1. intermetallic UPd5Al2 [Fmmm]: HISS largest spin moment on one atom 1.917 μB
2. titanium molybdenum silicide (Ti2Mo3Si3) [Ibam]: hybrid DFT (HSE06) density of states within about 0.4 eV of the Fermi level 0.435 states/eV per atom